Computed values

Compound, Case, Functional, Remark, Result
atomic I adsorbed on Al-terminated Al₃Ta(110) precovered with 17.2 Al per nm², 1.4 nm² cell, rev-vdW-DF2, this method missed its lab check on clean surfaces, adsorption energy (negative if bound) -2.71 eV; change in adsorption energy from the clean surface (positive if weaker) 0.18 eV
Mo((CH3)3CN)2(N(CH3)2)2 adsorbed on Mo(321) precovered with 3.0 N(CH3)2 per nm², 1.67 nm² cell, optB88-vdW//rev-vdW-DF2, the same calculation in rev-vdW-DF2 missed its lab check on clean surfaces; the program warned about an electronic state; an adsorbed state may be short-lived, adsorption energy (negative if bound) -0.89 eV
H2O2 adsorbed on Rh(111) precovered with 1.9 (MeCp) per nm², 1.57 nm² cell, optB88-vdW//rev-vdW-DF2, the same calculation in rev-vdW-DF2 missed its lab check on clean surfaces, adsorption energy (negative if bound) -0.77 eV
"W(CO)6 adsorbed on hydroxylated wurtzite ZnO(0001), with 5.6 bridging OH per nm²", "coverage 0.92 per nm², intact", HSE06-D3//r2SCAN+rVV10, not checked against measurements; the slab has an unscreened polarization field; a bond of the surface opens, adsorption energy (negative if bound) -1.63 eV
Hf(CH3)2Cp2 adsorbed on Si-terminated HfSi(210) (axes b < c < a), -, RPBE//rev-vdW-DF2, the same calculation in rev-vdW-DF2 missed its lab check, "adsorption energy (negative if bound) 0.04 eV; formation energy (against Hf(s), CH4(g) and H2(g)) 12.71 eV"
"EtSH adsorbed on bare tetragonal SrTiO3(001), SrO-ended", "coverage 0.83 per nm², intact", HSE06-D3//r2SCAN+rVV10, "not checked against measurements; the real surface's reconstruction is left out; at best metastable, as a reacted form is lower in r2SCAN+rVV10", adsorption energy (negative if bound) -0.83 eV
SiH₂I₂_ad on the Si termination of tetragonal WSi₂(112) already bearing Cl adatoms at an areal density of 8.0 nm⁻², 1.24 nm² cell, rev-vdW-DF2, this method missed its lab check on clean surfaces; the surface itself rearranges; the layer rearranges into a lower form than its reference; the layer has a lower arrangement that the search missed; may include a further rebuilding of the surface, adsorption energy (negative if bound) -0.44 eV; change in adsorption energy from the clean surface (positive if weaker) 0.19 eV
"CO adsorbed on AlN(10-10) whose surface Al and N atoms each bind a single F and a single H, respectively", "coverage 1.08 per nm², intact", RPBE-D3//r2SCAN+rVV10, not checked against measurements, adsorption energy (negative if bound) -0.25 eV
"SiH3(NMe2) adsorbed on Si(111), with one OH on each top Si atom", "coverage 0.87 per nm², intact", RPBE-D3//r2SCAN+rVV10, not checked against measurements; an idealized termination, adsorption energy (negative if bound) -0.56 eV
SiCl₄ adsorbed on the CO-precovered Si-terminated Mo₃Si(110) surface (3.0 CO/nm²), 1.35 nm² cell, rev-vdW-DF2, this method missed its lab check on clean surfaces, adsorption energy (negative if bound) -0.48 eV; change in adsorption energy from the clean surface (positive if weaker) -0.04 eV
SiH3(NMe2) adsorbed on amorphous Si3N4 with 4.3 F and 4.3 NH per nm², "coverage 0.86 per nm², intact", ωB97M-V//r2SCAN+rVV10, "not checked against measurements; one small patch, and a learned potential made the glass; the surface is metastable, as it has a lower form", adsorption energy (negative if bound) -0.71 eV
CH₃OH/Ir(100), -, RPBE//rev-vdW-DF2, the same calculation in rev-vdW-DF2 missed its lab check, "adsorption energy (negative if bound) -0.13 eV; formation energy (against CH4(g), H2O(g) and H2(g)) 1.16 eV"
AlI₃ on the Al/Sc-terminated (111) surface of Al₃Sc at an initial Cl coverage of 8.6 atoms nm⁻², 1.16 nm² cell, rev-vdW-DF2, this method missed its lab check on clean surfaces, adsorption energy (negative if bound) -0.73 eV
HF_ad on the Si termination of tetragonal MoSi₂(112) already bearing F adatoms at an areal density of 16.9 nm⁻², 1.24 nm² cell, optB88-vdW//rev-vdW-DF2, the same calculation in rev-vdW-DF2 missed its lab check on clean surfaces; the surface itself rearranges; the layer has a lower arrangement that the search missed; may include a further rebuilding of the surface, adsorption energy (negative if bound) -0.29 eV; change in adsorption energy from the clean surface (positive if weaker) -0.01 eV
adsorbed atomic Cl on Si-terminated NiSi₂(111) precovered with CH₃ at 5.2 × 10¹⁴ cm⁻², 1.15 nm² cell, rev-vdW-DF2, this method missed its lab check on clean surfaces, adsorption energy (negative if bound) -3.58 eV; change in adsorption energy from the clean surface (positive if weaker) -0.01 eV
"SiMe4 adsorbed on fluorinated bixbyite In2O3(111), with 3.4 bridging F per nm²", "coverage 0.56 per nm², intact", r2SCAN+rVV10, not checked against measurements, adsorption energy (negative if bound) -0.71 eV
O₃ adsorbed on Ru(10-15) with an O precoverage of 8.9 nm⁻², 1.35 nm² cell, rev-vdW-DF2, this method missed its lab check on clean surfaces; an adsorbed state may be short-lived; it may split as it lands; the search may have missed a lower arrangement of the layer, adsorption energy (negative if bound) -2.57 eV; change in adsorption energy from the clean surface (positive if weaker) 1.43 eV
CoCp2 adsorbed on Co/Si-terminated CoSi(100) precovered with 6.4 Cl per nm², 1.56 nm² cell, r2SCAN+rVV10//rev-vdW-DF2, "the same calculation in rev-vdW-DF2 missed its lab check on clean surfaces; includes a transfer of charge that depends on the cell, and is probably overstated; the slab's lower magnetic state isn't used", adsorption energy (negative if bound) -2.30 eV
CH3 adsorbed on Al-terminated Al3Ti(110) precovered with 6.4 I per nm², 1.4 nm² cell, optB88-vdW//rev-vdW-DF2, the same calculation in rev-vdW-DF2 missed its lab check on clean surfaces; an adsorbed state may be short-lived; the layer has a lower arrangement that the search missed, adsorption energy (negative if bound) -1.15 eV
Si₂H₆ on NiSi(111) with mixed Ni/Si termination and a dmap precoverage of 1.9 per nm², "1.54 nm² cell, dmap: 1-dimethylamino-2-propoxide", rev-vdW-DF2, this method missed its lab check on clean surfaces; an adsorbed state may be short-lived; the layer has a lower arrangement that the search missed, adsorption energy (negative if bound) -0.44 eV
"InMe3 adsorbed on InP(100)-(2×2), ending in P dimers with one H each", "coverage 0.72 per nm², intact", HSE06-D3//r2SCAN+rVV10, "not checked against measurements; at best metastable, as a reacted form is lower in r2SCAN+rVV10", adsorption energy (negative if bound) -1.16 eV
"NH₂ adsorbed on GaN(10-10) whose surface Ga and N atoms each bind a single F and a single H, respectively", "coverage 1.01 per nm², intact", ωB97M-V//r2SCAN+rVV10, not checked against measurements, adsorption energy (negative if bound) -0.62 eV
F2 adsorbed on amorphous HfO2 with 6.7 F per nm², "coverage 0.84 per nm², intact", ωB97M-V//r2SCAN+rVV10, "not checked against measurements; partly dissociated, with a bond stretched by over 18%; one small patch, and a learned potential made the glass; the surface is metastable, as it has a lower form; at best metastable, as a reacted form is lower in r2SCAN+rVV10", adsorption energy (negative if bound) 0.49 eV
"C2H6 adsorbed on hydroxylated rutile SnO2(110), with 4.7 terminal OH and 4.7 bridging OH per nm²", "coverage 0.78 per nm², intact", r2SCAN+rVV10, not checked against measurements; depends on the slab's thickness, adsorption energy (negative if bound) -0.26 eV